DFT results

Q: What does r2SCAN+rVV10 give for a surface W atom (bonded to 10 W, and to N of the adsorbate; 0.1 Å above the adsorbate-free surface's top heavy atom; one of 4 alike) beside reacted Ta(NMe2)5 (split into C8H24N4Ta (on W) and C2H6N (on W)) on clean W(110) (coverage 0.88 per nm²) (remark: other products may be lower)?
A: The shortest bond length W-W is 2.70 Å, the longest bond length W-W is 3.17 Å and the bond length W-N (to the adsorbate) is 2.24 Å.